Simulation summary

[r²SCAN] CsCuTiSe3 (Cmc21, orthorhombic): volume = 26.3 Å³ per atom
[r²SCAN+U] CeYSc2O6 (Pmn21) (remark: the magnetic order is undecided): largest atomic moment = 0.92 μB, magnetisation = 0.00 T, lead of parallel spins over the best other order = -0.2 meV per magnetic atom
[r²SCAN] GdFeSi2 (Cmcm, orthorhombic): volume = 17.0 Å³ per atom
[r²SCAN] Mn4Fe2Si3 (Amm2, orthorhombic): density = 6.15 g/cm³, energy above competing phases = 25 meV/atom, cohesive energy = 4.35 eV/atom, states at Fermi level = 0.55 per eV per atom